DFT results

Q: What does r²SCAN+rVV10 give for the reaction N-H* + WF6 → N-WF5* + HF (first ligand exchange) on TiN(111), with a full layer of NH in the places of the next N (0.93 nm² cell)?
A: The q_Bader of the reacting W atom at the TS is 3.22 e and the q_Bader of the reacting F atom at the TS is -0.76 e.